DFT results

Task: estimate the rVV10 result for As1 U1 [No. 225].
Answer: DOS near E_F (about ±0.2 eV) 2.331 states/eV per atom, mean Fermi velocity ⟨v_F⟩ 1.420 10⁵ m/s, spin polarisation of the electronic states near the Fermi level 66.05 % and max. atomic spin moment m_s 1.913 μ_B
In the lab, As1 U1 (Fm-3m) shows an ordered moment of 2.2 μB (for U).

Task: estimate the vdW-DF3-opt2 result for the B1 Ru1 (010) surface [No. 71] (12.3-Å-thick slab).
Answer: DOS near E_F (about ±0.2 eV) 0.502 states/eV per atom